Task: estimate the DD-PBE0 result for a neutral Rb vacancy (Vac$_\text{Rb}$) in Rb$_2$VF$_4$ (space group I4/mmm) (28-atom supercell) (remark: doubtful).
Answer: computed maximum bandgap in the neighbourhood of the Fermi energy 1.740 eV

Q: What does MACE-MPA-0 (machine-learned potential) give for In$_2$Al$_2$AsSb$_3$ (space group P3m1) (remark: without LO-TO splitting)?
A: The highest Γ-point phonon frequency is 318 cm⁻¹.